Calculated properties

According to RPBE on rescaled r2SCAN geometries, a freestanding 0.23-nm-thick (10-10)-oriented thin film of Ru (space group P6_3/mmc, #194) (2 atomic layers, both faces Ru-terminated and cut 0.78 Å above the next layer) (remark: this method missed its lab check on elements' work functions; the relaxation wasn't fully converged) has a work function Φ of 4.95 eV. According to transition-state theory on r2SCAN+rVV10, the reaction Si-N + HF → Si-F + H-N of one molecule with one Si-N bond in amorphous SiBCN with 8 at.% H (Si28B24N54C8H10 model) (at one 1.86 Å bond picked for a low transition state, with the attacked Si bonded to 3 N and 1 C, and the leaving N to 3 Si at angles of 107° and 119° to the bond) (remark: not checked against measurements; the glass is a bond-switching model; this glass's gap and easiest reactions may be those of defects; may be several orders of magnitude too high; the attacked bond doesn't fully break; no tunnelling or back reaction) has an intrinsic rate constant at 25 °C with the molecule in place at the bond (log10 of the value in s⁻¹) of 10.1 and a log₁₀ of the pseudo-first-order rate constant per bond in s⁻¹, in equilibrium with gas at 1 bar and 25 °C of 10.1. At the r2SCAN+rVV10 level, the reaction Si-CH3 + HF → Si-F + CH4 of one molecule with one Si-CH3 bond in Si30C10O55H30 model of organosilicate glass (SiCOH) with a methyl-to-silicon ratio of 1:3 (at one 1.83 Å bond picked as typical, with the attacked Si bonded to 3 O and 1 C, and the leaving C to 3 H and 1 Si at angles of 110°, 111° and 112° to the bond, before the molecule comes) (remark: the glass is a bond-switching model) shows a net atomic charge on the attacked Si (Bader) of 3.16 e and a partial charge (Bader) on the leaving C of -0.74 e. According to DD-r2SCAN, Co on Hf's site in monoclinic HfO2 (space group P21/c) (net spin 3 μB at charge +2 and 2 μB at charge +1, in a metastable form at charge +1) (remark: the same atoms are lower as another defect; the spin is unsure; the host also self-traps holes; such values missed their lab check) has a vertical photoionization energy for hole emission from charge state +2 of 1.94 eV. According to r2SCAN+rVV10, Ti-doped polar orthorhombic Hf0.5Zr0.5O2 (Pca2₁) with Ti on 6.25% of cation sites (clamped to the polar phase's (111) plane at +1% biaxial strain, in its own lowest orientation, one quasi-random Hf15Zr15Ti2O64 cell) has an effective coordination number of O of 3.3 and an average length of bonds to O of 2.128 Å. At the r2SCAN-D4//ωB97X-D3(BJ) level, the gas-phase dissociation SiH2(NsBu2) → SiH2 + NsBu2 (remark: not checked against measurements) shows a BDE at 0 K of 2.97 eV. At the RPBE//rev-vdW-DF2 level, CHNH2* → CNH2* + H* on C49 TiSi2(021) (Si-terminated, a < c < b setting) (remark: not checked against measurements) shows a reaction energy relative to isolated adsorbed species, without coadsorbate interactions of 0.16 eV. According to ωB97M-V/SMD//B3LYP-D4 with no outer waters, aqueous [ZnF4]²⁻ (tetrahedral, singlet) has a WBI(Zn–F) of 0.16. At the r2SCAN+rVV10 level, the reaction Mg-O + HF → Mg-F + H-O of one molecule with one Mg-O bond in amorphous MgSiO3 (at one 2.03 Å bond picked as typical, with the attacked Mg bonded to 5 O, and the leaving O to 1 Si and 2 Mg at angles of 121° and 124° to the bond, before the molecule comes) (remark: a learned potential made the glass) shows a net atomic charge on the attacked Mg (Bader) of 1.70 e and a partial charge (Bader) on the leaving O of -1.64 e. At the r2SCAN ΔSCF on r2SCAN+rVV10 geometries level, a Si atom (in F3Si; bonded to 3 F, and to Si of the surface) of reacted SiF4 (split into F3Si (on Si) and F (on Si)) on bare Si(100) slab with p(2×2) dimer buckling (coverage 0.85 per nm²) (remark: its lab check passed, but had no case like this; other products may be lower) shows a Si 2p3/2 binding energy (referenced to the vacuum level of the adsorbate-free surface, calibrated to one measured line) of 107.93 eV, a Si 2p3/2 binding energy shift relative to the substrate peak of 3.69 eV, an initial-state contribution to the Si 2p3/2 core-level shift relative to the substrate peak of 1.86 eV and a final-state contribution to the Si 2p3/2 core-level shift relative to the substrate peak of 1.83 eV. At the r2SCAN with semicore states level, a Zn atom (bonded to 4 O at 1.91 to 2.05 Å) in a-InGaZnO (In:Ga:Zn = 2:1:1) (defect-free, quenched sample 4) (remark: such values missed their lab check; a learned potential made the glass) shows a C_Q(⁶⁷Zn) of 32.4 MHz. According to r2SCAN+rVV10, one HF molecule in Si42C10O64 model of amorphous silicon oxycarbide containing 9 at.% carbon and no hydrogen (at one cell's lowest site, centred 2.61 Å from the nearest atom of the undisturbed glass, closest contact H to O 1.69 Å, at rest) (remark: the glass is a bond-switching model; for the intact gas, which may also react with the glass) has a Bader charge q_mol of the molecule of -0.04 e, a bond length of the molecule of 0.951 Å, a maximum displacement magnitude among the glass matrix atoms of 0.05 Å and a strain energy of the glass network of 0.06 eV. At the GGA-PBEsol level, wurtzite AlN doped with 27.1% Sc on the cation sites ((0001) film at -1% biaxial strain, one quasi-random Al35Sc13N48 cell) (remark: not checked against measurements) shows an ε11^S (static, ⊥ c) of 9.58 and an ε∥(0) for E ∥ c at fixed strain of 12.26. At the ωB97X-D3(BJ) level, the gas-phase ligand exchange Cu(iPr-amd) + Al(CH3)2Cl → CuCl + Al(iPr-amd)(CH3)2 (iPr-amd: N,N'-diisopropylacetamidinate) shows a reaction entropy ΔSr (298 K, 1 bar) of -32.2 J/(mol K) and a ΣZPE(products) − ΣZPE(reactants) of 3.3 kJ/mol. According to r2SCAN+rVV10, Ru3 cluster adsorbed on clean alpha-Al2O3(0001) (lowest form found, unreacted with the surface) (remark: this method missed its lab check; the flat form isn't level) has an energy gain per atom on clustering of isolated adatoms (positive if clustering is favourable) of 1.70 eV, a single-atom removal energy, referenced to an isolated adatom on the surface of 2.71 eV, a formation energy per atom with respect to bulk metal of 3.12 eV and a mean adsorption energy per atom relative to free atoms (positive = exothermic) of 3.55 eV. According to rev-vdW-DF2//r2SCAN+rVV10, a full inhibitor layer of aniline (bound by aniline → C6H6N* + H*) on bare NiSi(010) slab cut from the Pnma cell with b as its shortest edge (1.13 nm² cell, 2.7 molecules per nm²) (remark: r2SCAN+rVV10 missed its lab check on layers' densities and losses; the slab has a lower form) has a mean ΔEr per molecule of -1.45 eV and a reaction energy for returning the most weakly bound molecule to the layer of -1.07 eV. At the GGA-PBEsol level, Si-doped polar orthorhombic ZrO2 (Pca2₁) with Si on 6.25% of cation sites (stress-free, one quasi-random Zr30Si2O64 cell) shows an εr^S (static, mean) of 27.9, a static relative permittivity εr along the long axis a at constant strain of 20.8, a clamped static relative permittivity along b of 30.5 and an εc at fixed strain (static, polar axis) of 32.2. At the rev-vdW-DF2 level, SiF4 adsorbed on Ir(111) shows a F-Si bond length of the adsorbed species of 1.57 Å. According to ωB97M-V//ωB97X-D3(BJ), the OsO2 + O channel of gas-phase OsO3 dissociation (remark: not checked against measurements) has a BDE at 0 K of 5.98 eV. At the RPBE//rev-vdW-DF2 level, the reaction MoCl2* → MoCl* + Cl* on Mo/Si-terminated tetragonal MoSi2(110) (remark: this method puts whole depositions too far uphill) shows a reaction energy relative to isolated adsorbed species, without coadsorbate interactions of 0.34 eV. According to r2SCAN ΔSCF on r2SCAN+rVV10 geometries, a C atom (in CH3O2S; bonded to 3 H and S) of reacted MeSO3H (split into CH3O2S (on W) and OH (on W)) on bare W(110) slab (coverage 0.88 per nm²) (remark: not checked against measurements; other products may be lower) has a core-level C 1s binding-energy shift (relative to C bonded to 3 H and S in gaseous MeSO3H, after adding the adsorbate-free surface's work function) of -2.04 eV, an initial-state part of the C 1s shift (relative to C bonded to 3 H and S in gaseous MeSO3H, after adding the adsorbate-free surface's work function) of 0.47 eV and a final-state (screening) part of the C 1s shift (relative to C bonded to 3 H and S in gaseous MeSO3H, after adding the adsorbate-free surface's work function) of -2.51 eV. According to PBE0-D3(BJ)//ωB97X-D3(BJ), gaseous SnMe3(NMe2) (name: (dimethylamido)trimethyltin) (remark: not checked against measurements) has an IE_v of 7.42 eV and an adiabatic IP of 6.83 eV. According to r2SCAN+rVV10//rev-vdW-DF2, Mo(CO)6 adsorbed on Si-terminated Mo3Si(110) (remark: the same calculation in rev-vdW-DF2 missed its lab check on binding energies) has an adsorption free energy in the harmonic approximation at 200 °C and 10 Pa of 0.76 eV, an adsorption free energy in the harmonic approximation at 300 °C and 10 Pa of 1.00 eV and an adsorption free energy in the harmonic approximation at 400 °C and 10 Pa of 1.25 eV. At the HSE level, interstitially incorporated H close to where the HfO2/SiO2 stack meets a strained Si0.5Ge0.5(001) layer pseudomorphic to Si (0.3 Å into the Si0.5Ge0.5 from interface 1, the upper (001) face of Si0.5Ge0.5 against SiO2, bonded to 1 Ge + 1 Si at charge +1, bonded to 1 Si at charge -1) (remark: one site in one model; this method missed its lab check) shows an isotropic part of the 73Ge hyperfine tensor at the atom with the largest spin, charge state 0 of -87.3 MHz. At the GGA-PBEsol level, Cu/Cu(111), single adatom at an A-type step with alternating Cu and Ru edge atoms (remark: the added element's arrangement is assumed) shows an adsorption energy difference between the foot of the step and the terrace (step minus terrace, negative if the step is favored) of -0.959 eV. At the RPBE level, interstitial Cu in Cu2Al3 (space group P-3m1) (remark: the same calculation in r2SCAN missed its lab check on diffusion in compounds; a lower path may exist) shows a migration energy along the c axis of 1.42 eV and an activation energy for diffusion along c (formation + migration), stoichiometric crystal at 300 °C of 1.76 eV. At the r2SCAN+rVV10//rev-vdW-DF2 level, the reaction CHNH* → HCN* + H* on Hf/N-terminated HfN(100) (remark: the same calculation in rev-vdW-DF2 missed its lab check; the program warned about an electronic state) shows a reaction barrier measured from the adsorbed reactant of 1.30 eV. According to r2SCAN+rVV10, Cl-covered cubic TaN(100) at a coverage of 10.4 Cl atoms/nm², starting from the clean surface (0.77 nm² cell) (remark: a rebuilt layer, which a real surface needn't reach; r2SCAN+rVV10's magnetism here may be an artefact; the slab may be too thin; the starting surface has a lower form) has a number of cleaved back bonds in the supercell of 4. According to rev-vdW-DF2, the reaction Ti(N(CH3)2)2(NH)* → Ti(N(CH3)2)2* + NH* on N/Ti-terminated TiN(100) has a dTS(Ti-N), breaking bond of 3.29 Å, an absolute value of the transition-state imaginary frequency, frozen slab of 40 1/cm, a net Bader charge on the adsorbate in the activated complex of -0.81 e and an E_ZPE(TS) − E_ZPE(IS) of -0.01 eV. According to B2GP-PLYP-D3(BJ)//ωB97X-D3(BJ), the reaction SbCl3(PH3)(g) + e⁻ → SbCl2(PH3)⁺(g) + Cl(g) + 2e⁻ (remark: not checked against measurements) has a thermodynamic threshold energy at 0 K of 10.06 eV. According to HSE06 + Boltzmann transport with a constant mean free path, Hf2Ni2Sn (space group P42/mnm) (r2SCAN structure) (remark: the same calculation in r2SCAN missed its lab check; the mean Hall coefficient's sign depends on the scattering that is assumed) has an ordinary low-field Hall coefficient RH for B ∥ a at 295 K (negative for electrons) of -6.57 ×10⁻¹⁰ m³/C, a low-field ordinary Hall coeff. (295 K, B ∥ c, n-type negative) of 13.4 ×10⁻¹⁰ m³/C and a directionally averaged low-field Hall coefficient R0 at T = 295 K of 0.091 ×10⁻¹⁰ m³/C. According to r²SCAN, an In atom (with a share of the trapped electrons; neighbours O at 2.16, 2.18 and 2.32 Å; H at 2.12 Å; nearest metal Zn at 2.63 Å; 1.94 Å from the defect) at an O vacancy holding one H (charge -1; as H on metal; the missing O was bonded to 2 In and 1 Zn; nearest metals In at 1.9 Å, Zn at 2.2 Å, In at 2.2 Å, Ga at 3.3 Å and Ga at 3.6 Å) in InGaZnO4 in the amorphous phase (remark: such values missed their lab check, which had only other elements; a learned potential made the glass; it may ionize in a larger cell; metals trap two of the electrons, and in HSE06 such forms are almost never as stable as charge +1; includes a lasting rearrangement of the glass) has a ¹¹⁵In quadrupolar coupling constant C_Q of -374 MHz and a η (EFG) of 0.69.